Relaxed structures from a DFT study of Te on As's site at the As core of the Lomer edge dislocation in GaAs (F-43m)

They can include metastable forms and reference structures, such as a clean host or a free molecule. Learned potentials proposed many of the starting structures, and made any amorphous part.

The defect in the dipole's cell (As279Ga280Te, charge -1), relaxed in r2SCAN:
560
Lattice="19.9079 -20.1493 -2.0116 19.9108 20.1493 1.9971 0 0 16.0337" pbc="T T T"
Ga 19.957 -17.996 -0.009
As 22.049 -16.564 -0.011
As 18.103 -16.476 -0.007
Ga 24.43 -12.293 -0.012
Ga 20.451 -12.237 -0.008
Ga 16.547 -12.136 -0.008
Ga 12.63 -11.978 -0.005
As 26.506 -10.903 -0.014
As 18.535 -10.75 -0.008
As 22.461 -10.807 -0.009
As 10.614 -10.673 -0.004
As 14.637 -10.676 -0.006
Ga 8.632 -6.674 -0.003
Ga 12.598 -6.673 -0.005
Ga 16.499 -6.563 -0.006
Ga 20.37 -6.475 -0.008
Ga 24.378 -6.475 -0.012
Ga 28.452 -6.429 -0.023
Ga 32.557 -6.412 -0.003
As 10.614 -5.362 -0.004
As 6.727 -5.223 -0.003
As 14.504 -5.224 -0.005
As 18.356 -5.036 -0.007
As 22.318 -5.028 -0.01
As 26.352 -4.988 -0.012
As 34.69 -4.995 -0.037
As 30.49 -4.914 -0.043
Ga 9.401 -1.238 -0.004
Ga 11.835 -1.24 -0.004
Ga 5.557 -0.822 -0.003
Ga 15.679 -0.822 -0.006
Ga 1.551 -0.737 -0.003
Ga 19.69 -0.739 -0.008
Ga 23.726 -0.697 -0.01
Ga 37.347 -0.694 -0.035
Ga 27.774 -0.623 -0.032
As 19.565 -19.397 1.996
Ga 18.312 -15.07 2.001
Ga 22.26 -15.141 1.995
As 20.344 -13.654 1.998
As 24.346 -13.744 1.993
As 16.481 -13.511 1.998
Ga 18.532 -9.357 1.997
Ga 22.46 -9.363 1.996
Ga 26.493 -9.419 1.992
Ga 10.615 -9.331 2
Ga 14.627 -9.331 1.998
As 8.605 -8.016 2.001
As 12.623 -8.015 1.999
As 16.578 -7.932 1.998
As 20.473 -7.899 1.996
As 24.467 -7.933 1.995
As 28.493 -7.908 1.993
Ga 10.616 -4.03 2
Ga 6.847 -3.862 2.001
Ga 14.388 -3.863 1.999
Ga 18.159 -3.623 1.997
Ga 22.12 -3.598 1.995
Ga 34.987 -3.619 1.989
Ga 26.176 -3.539 1.996
Ga 30.232 -3.532 1.993
As 8.793 -2.511 2
As 12.44 -2.514 2
As 5.124 -2.213 2.002
As 16.11 -2.213 1.998
As 20.044 -2.144 1.996
As 24.04 -2.117 1.998
As 37.03 -2.104 1.988
As 28.141 -2.009 1.993
Te 32.789 -2.004 1.991
Ga 8.186 1.908 2.001
Ga 13.05 1.907 1.999
Ga 4.06 2.1 2.003
Ga 17.178 2.099 1.997
Ga 21.192 2.148 1.998
Ga 25.105 2.219 1.995
Ga 35.964 2.248 1.991
Ga 28.792 2.667 1.996
Ga 32.268 2.691 1.989
As 10.617 3.101 2
As 6.244 3.466 2.002
As 14.992 3.465 1.999
As 19.097 3.583 1.999
As 23.054 3.657 1.996
As 26.77 3.927 1.996
As 34.29 3.943 1.99
As 30.522 4.274 1.993
Ga 8.598 7.708 1.999
Ga 12.632 7.708 2
Ga 16.71 7.857 1.999
Ga 20.694 7.907 1.996
Ga 24.595 8.007 1.996
Ga 28.51 8.171 1.994
As 10.615 9.229 1.998
As 14.632 9.25 1.999
As 18.682 9.339 1.997
As 22.608 9.396 1.996
As 26.502 9.472 1.995
Ga 24.643 13.587 1.995
Ga 16.766 13.666 1.99
Ga 20.773 13.672 1.996
As 18.822 15.121 1.996
As 22.785 15.113 1.995
Ga 19.956 -17.996 4.004
As 22.049 -16.564 3.999
As 18.101 -16.477 4.007
Ga 24.431 -12.293 3.999
Ga 20.451 -12.236 4.002
Ga 16.547 -12.135 4.003
Ga 12.63 -11.977 4.004
As 26.506 -10.902 3.998
As 22.462 -10.806 4.001
As 10.614 -10.672 4.004
As 14.637 -10.676 4.003
As 18.535 -10.75 4.001
Ga 8.632 -6.674 4.005
Ga 12.598 -6.673 4.003
Ga 16.499 -6.562 4.002
Ga 20.37 -6.474 4.001
Ga 24.378 -6.475 4.001
Ga 28.452 -6.429 4.009
Ga 32.557 -6.412 3.987
As 10.614 -5.362 4.004
As 6.727 -5.223 4.005
As 14.504 -5.224 4.003
As 18.356 -5.036 4.002
As 22.319 -5.028 4
As 26.353 -4.988 4.005
As 34.689 -4.995 4.015
As 30.49 -4.915 4.028
Ga 9.401 -1.238 4.004
Ga 11.835 -1.24 4.005
Ga 5.556 -0.822 4.007
Ga 15.68 -0.822 4.003
Ga 1.55 -0.737 4.011
Ga 19.691 -0.739 4.002
Ga 23.728 -0.697 4.006
Ga 37.345 -0.694 4.011
Ga 27.773 -0.624 4.019
As 7.751 0.528 4.005
As 13.482 0.527 4.003
As 3.683 0.698 4.008
As 17.553 0.697 4.001
As 21.586 0.748 4.003
As 25.603 0.841 4
As 35.499 0.876 4.011
As 29.275 1.329 4.004
As 31.768 1.371 4.002
Ga 10.617 4.626 4.005
Ga 6.404 4.907 4.006
Ga 14.83 4.906 4.003
Ga 18.884 5.006 4.003
Ga 22.838 5.066 4.001
Ga 26.679 5.302 4
Ga 34.377 5.312 3.999
Ga 30.525 5.575 3.999
As 8.583 6.205 4.005
As 12.65 6.205 4.004
As 16.796 6.406 4.004
As 20.804 6.487 4.001
As 24.664 6.631 4
As 28.515 6.837 3.998
As 32.535 6.838 3.997
Ga 10.606 10.729 4.004
Ga 14.642 10.734 4.005
Ga 18.681 10.783 4.001
Ga 22.61 10.79 4.001
Ga 26.513 10.817 3.999
As 12.632 12.241 4.004
As 16.671 12.217 4.002
As 20.668 12.249 4.001
As 24.562 12.218 3.999
Ga 19.037 16.549 4.002
Ga 22.987 16.525 4
As 21.105 18.008 4.001
Ga 33.328 -0.498 4.171
As 19.559 -19.398 6.005
Ga 18.313 -15.069 6.011
Ga 22.26 -15.141 6.003
As 20.345 -13.654 6.007
As 24.346 -13.744 6.002
As 16.48 -13.512 6.007
Ga 18.533 -9.356 6.005
Ga 22.461 -9.362 6.006
Ga 26.494 -9.418 6.005
Ga 10.614 -9.33 6.008
Ga 14.627 -9.33 6.007
As 8.605 -8.016 6.009
As 12.623 -8.015 6.007
As 16.579 -7.931 6.007
As 20.474 -7.898 6.005
As 24.469 -7.933 6.006
As 28.495 -7.908 6.013
Ga 10.616 -4.029 6.008
Ga 6.845 -3.862 6.01
Ga 14.389 -3.863 6.008
Ga 18.162 -3.623 6.006
Ga 22.129 -3.595 6.004
Ga 26.215 -3.524 6.008
Ga 34.837 -3.507 6.009
Ga 30.492 -3.362 6.012
As 8.792 -2.511 6.008
As 12.441 -2.514 6.009
As 5.121 -2.213 6.011
As 16.111 -2.214 6.007
As 20.048 -2.144 6.005
As 24.055 -2.12 6.008
As 37.002 -2.116 6.005
As 28.199 -2.014 6.01
As 32.838 -2.014 6.032
Ga 8.185 1.908 6.01
Ga 13.05 1.907 6.008
Ga 4.059 2.1 6.013
Ga 17.178 2.099 6.006
Ga 21.192 2.148 6.007
Ga 25.106 2.217 6.008
Ga 35.965 2.243 6.026
Ga 28.789 2.672 6.01
Ga 32.259 2.698 6.014
As 10.617 3.1 6.009
As 6.244 3.466 6.01
As 14.992 3.465 6.007
As 19.097 3.583 6.008
As 23.055 3.656 6.005
As 26.766 3.93 6.005
As 34.289 3.94 6.004
As 30.516 4.282 6.007
Ga 8.598 7.708 6.01
Ga 12.632 7.708 6.009
Ga 16.71 7.857 6.009
Ga 20.694 7.907 6.005
Ga 24.595 8.007 6.005
Ga 28.51 8.171 6.003
As 10.615 9.229 6.01
As 14.632 9.25 6.01
As 18.681 9.34 6.006
As 22.608 9.396 6.005
As 26.502 9.472 6.003
Ga 24.643 13.587 6.003
Ga 16.765 13.667 6.015
Ga 20.772 13.672 6.006
As 18.822 15.121 6.008
As 22.785 15.113 6.004
Ga 19.955 -17.995 8.007
As 22.048 -16.564 8.006
As 18.095 -16.483 8.01
Ga 24.431 -12.293 8.007
Ga 20.453 -12.234 8.01
Ga 16.547 -12.134 8.01
Ga 12.63 -11.976 8.012
As 26.506 -10.903 8.008
As 22.463 -10.805 8.01
As 10.613 -10.671 8.013
As 14.637 -10.675 8.011
As 18.535 -10.749 8.009
Ga 8.632 -6.674 8.014
Ga 12.598 -6.673 8.012
Ga 16.5 -6.562 8.011
Ga 20.373 -6.473 8.009
Ga 24.387 -6.47 8.009
Ga 28.479 -6.4 8.01
Ga 32.562 -6.393 8.007
As 10.615 -5.362 8.013
As 6.727 -5.223 8.014
As 14.505 -5.224 8.012
As 18.358 -5.036 8.01
As 22.324 -5.027 8.008
As 26.364 -4.983 8.01
As 34.683 -4.98 8.002
As 30.519 -4.879 8.009
Ga 9.401 -1.237 8.012
Ga 11.835 -1.24 8.013
Ga 5.554 -0.822 8.015
Ga 15.68 -0.822 8.011
Ga 1.544 -0.737 8.018
Ga 19.692 -0.739 8.01
Ga 23.73 -0.697 8.012
Ga 37.327 -0.688 8.008
Ga 27.787 -0.622 8.012
Ga 33.268 -0.615 8.024
As 7.751 0.528 8.014
As 13.482 0.527 8.012
As 3.681 0.697 8.017
As 17.553 0.697 8.01
As 21.586 0.747 8.011
As 25.607 0.838 8.01
As 35.453 0.847 8.011
As 29.282 1.332 8.01
As 31.773 1.338 8.004
Ga 10.617 4.626 8.013
Ga 6.405 4.907 8.015
Ga 14.83 4.907 8.012
Ga 18.884 5.006 8.012
Ga 22.836 5.066 8.009
Ga 26.678 5.303 8.01
Ga 34.375 5.312 8.008
Ga 30.522 5.58 8.012
As 8.584 6.205 8.014
As 12.65 6.205 8.013
As 16.796 6.405 8.013
As 20.803 6.488 8.009
As 24.663 6.631 8.009
As 28.512 6.84 8.008
As 32.534 6.839 8.006
Ga 10.613 10.735 8.013
Ga 14.637 10.74 8.013
Ga 18.682 10.782 8.012
Ga 22.61 10.79 8.009
Ga 26.513 10.818 8.007
As 16.672 12.213 8.017
As 20.668 12.249 8.01
As 24.562 12.218 8.007
As 12.632 12.258 8.014
Ga 22.982 16.526 8.009
Ga 19.019 16.553 8.014
As 21.097 18.007 8.011
As 19.56 -19.399 10.009
Ga 18.313 -15.07 10.009
Ga 22.26 -15.141 10.01
As 20.345 -13.654 10.012
As 24.346 -13.745 10.01
As 16.48 -13.512 10.012
Ga 18.534 -9.356 10.013
Ga 22.463 -9.361 10.013
Ga 26.501 -9.412 10.009
Ga 10.615 -9.33 10.017
Ga 14.627 -9.33 10.015
As 8.605 -8.016 10.018
As 12.623 -8.015 10.016
As 16.579 -7.931 10.015
As 20.475 -7.898 10.013
As 24.472 -7.931 10.012
As 28.502 -7.899 10.01
Ga 10.616 -4.03 10.017
Ga 6.845 -3.862 10.018
Ga 14.389 -3.863 10.016
Ga 18.164 -3.623 10.014
Ga 22.135 -3.595 10.012
Ga 26.228 -3.521 10.013
Ga 34.818 -3.516 10.006
Ga 30.516 -3.373 10.01
As 8.793 -2.511 10.017
As 12.441 -2.515 10.017
As 5.12 -2.214 10.019
As 16.112 -2.214 10.015
As 20.051 -2.145 10.013
As 24.062 -2.119 10.015
As 36.99 -2.116 10.005
As 28.217 -2.015 10.011
As 32.827 -2.014 10.009
Ga 8.186 1.908 10.018
Ga 13.05 1.908 10.016
Ga 4.059 2.1 10.02
Ga 17.178 2.099 10.014
Ga 21.192 2.148 10.015
Ga 25.106 2.218 10.012
Ga 35.956 2.23 10.008
Ga 28.791 2.672 10.013
Ga 32.262 2.677 10.007
As 10.617 3.1 10.017
As 6.244 3.465 10.019
As 14.991 3.465 10.016
As 19.096 3.583 10.016
As 23.054 3.656 10.013
As 26.768 3.929 10.013
As 34.286 3.934 10.008
As 30.525 4.273 10.01
Ga 8.601 7.71 10.017
Ga 12.632 7.71 10.017
Ga 16.708 7.858 10.016
Ga 20.694 7.907 10.014
Ga 24.595 8.008 10.013
Ga 28.507 8.174 10.011
As 10.617 9.232 10.018
As 14.631 9.252 10.018
As 18.681 9.339 10.015
As 22.607 9.396 10.013
As 26.5 9.474 10.012
Ga 24.642 13.587 10.012
Ga 16.754 13.682 10.017
Ga 20.77 13.674 10.015
As 18.82 15.122 10.016
As 22.784 15.113 10.013
Ga 19.956 -17.996 12.011
As 22.049 -16.565 12.014
As 18.102 -16.478 12.013
Ga 24.431 -12.293 12.013
Ga 20.452 -12.236 12.017
Ga 16.547 -12.136 12.016
Ga 12.63 -11.978 12.019
As 26.506 -10.904 12.011
As 18.535 -10.75 12.017
As 22.462 -10.806 12.016
As 10.614 -10.673 12.021
As 14.637 -10.676 12.019
Ga 8.632 -6.674 12.022
Ga 12.598 -6.673 12.02
Ga 16.5 -6.562 12.019
Ga 20.373 -6.473 12.017
Ga 24.387 -6.47 12.015
Ga 28.479 -6.399 12.01
Ga 32.562 -6.393 12.011
As 10.615 -5.362 12.021
As 6.727 -5.223 12.022
As 14.505 -5.224 12.02
As 18.358 -5.036 12.018
As 22.324 -5.027 12.016
As 26.364 -4.983 12.016
As 34.683 -4.98 12.009
As 30.52 -4.88 12.01
Ga 9.402 -1.237 12.021
Ga 11.835 -1.24 12.021
Ga 5.555 -0.822 12.023
Ga 15.679 -0.822 12.019
Ga 1.545 -0.737 12.023
Ga 19.692 -0.739 12.017
Ga 23.73 -0.697 12.017
Ga 37.328 -0.688 12.002
Ga 27.786 -0.621 12.008
Ga 33.269 -0.615 11.994
As 7.751 0.528 12.022
As 13.482 0.527 12.02
As 3.682 0.697 12.024
As 17.553 0.696 12.018
As 21.586 0.747 12.019
As 25.606 0.837 12.014
As 35.454 0.847 12.005
As 29.282 1.332 12.015
As 31.773 1.337 12.01
Ga 10.617 4.627 12.021
Ga 6.405 4.908 12.022
Ga 14.829 4.907 12.02
Ga 18.883 5.006 12.02
Ga 22.837 5.065 12.016
Ga 26.678 5.302 12.016
Ga 34.375 5.311 12.007
Ga 30.522 5.579 12.009
As 8.584 6.206 12.022
As 12.65 6.206 12.021
As 16.795 6.406 12.021
As 20.803 6.487 12.017
As 24.663 6.631 12.017
As 28.512 6.839 12.013
As 32.534 6.839 12.012
Ga 10.615 10.74 12.021
Ga 14.637 10.742 12.022
Ga 18.679 10.786 12.018
Ga 22.61 10.79 12.018
Ga 26.513 10.818 12.017
As 16.67 12.219 12.019
As 20.668 12.249 12.018
As 24.562 12.218 12.016
As 12.635 12.256 12.021
Ga 22.98 16.526 12.017
Ga 19.009 16.557 12.019
As 21.093 18.005 12.018
As 19.566 -19.397 14.018
Ga 18.312 -15.07 14.019
Ga 22.26 -15.142 14.018
As 20.344 -13.655 14.021
As 24.346 -13.745 14.018
As 16.481 -13.512 14.021
Ga 18.533 -9.357 14.021
Ga 22.46 -9.363 14.02
Ga 26.494 -9.418 14.013
Ga 10.615 -9.331 14.026
Ga 14.627 -9.331 14.024
As 8.605 -8.016 14.026
As 12.623 -8.015 14.024
As 16.579 -7.932 14.023
As 20.473 -7.898 14.021
As 24.468 -7.933 14.018
As 28.495 -7.908 14.006
Ga 10.616 -4.029 14.025
Ga 6.846 -3.862 14.026
Ga 14.389 -3.863 14.024
Ga 18.162 -3.623 14.022
Ga 22.129 -3.595 14.02
Ga 26.215 -3.524 14.018
Ga 34.838 -3.508 14.003
Ga 30.493 -3.361 14.007
As 8.793 -2.511 14.025
As 12.441 -2.515 14.025
As 5.122 -2.213 14.027
As 16.111 -2.213 14.023
As 20.048 -2.145 14.021
As 24.054 -2.119 14.021
As 37.002 -2.117 14.004
As 28.199 -2.013 14.011
As 32.84 -2.013 13.987
Ga 8.186 1.908 14.026
Ga 13.05 1.907 14.024
Ga 4.06 2.1 14.027
Ga 17.178 2.099 14.022
Ga 21.191 2.148 14.022
Ga 25.106 2.217 14.016
Ga 35.966 2.244 13.989
Ga 28.79 2.67 14.017
Ga 32.259 2.696 13.999
As 10.617 3.1 14.025
As 6.244 3.465 14.026
As 14.991 3.465 14.024
As 19.096 3.583 14.024
As 23.054 3.655 14.02
As 26.767 3.929 14.02
As 34.289 3.94 14.011
As 30.516 4.28 14.013
Ga 8.601 7.709 14.025
Ga 12.632 7.71 14.025
Ga 16.708 7.858 14.025
Ga 20.694 7.906 14.021
Ga 24.595 8.007 14.022
Ga 28.51 8.17 14.019
As 10.617 9.232 14.024
As 14.631 9.252 14.025
As 18.682 9.339 14.02
As 22.608 9.396 14.022
As 26.502 9.471 14.02
Ga 24.642 13.588 14.02
Ga 16.754 13.682 14.021
Ga 20.77 13.674 14.021
As 18.82 15.122 14.021
As 22.784 15.113 14.021
Ga 33.333 -0.497 15.847
As 7.752 0.528 16.03
As 13.482 0.528 16.028
As 3.684 0.698 16.032
As 17.553 0.697 16.026
As 21.585 0.748 16.027
As 25.602 0.84 16.023
As 35.501 0.875 16.005
As 29.278 1.328 16.023
As 31.769 1.37 16.011
Ga 10.617 4.626 16.029
Ga 6.405 4.907 16.03
Ga 14.83 4.906 16.028
Ga 18.884 5.005 16.028
Ga 22.837 5.066 16.024
Ga 26.679 5.301 16.025
Ga 34.377 5.312 16.015
Ga 30.525 5.575 16.021
As 8.584 6.205 16.029
As 12.65 6.205 16.029
As 16.796 6.405 16.028
As 20.804 6.487 16.025
As 24.664 6.63 16.026
As 28.515 6.836 16.024
As 32.534 6.837 16.021
Ga 10.613 10.735 16.029
Ga 14.637 10.74 16.03
Ga 18.683 10.781 16.025
Ga 22.61 10.79 16.026
Ga 26.514 10.817 16.024
As 16.673 12.213 16.021
As 20.668 12.249 16.025
As 24.562 12.218 16.024
As 12.632 12.257 16.027
Ga 22.983 16.526 16.025
Ga 19.019 16.553 16.024
As 21.097 18.007 16.025
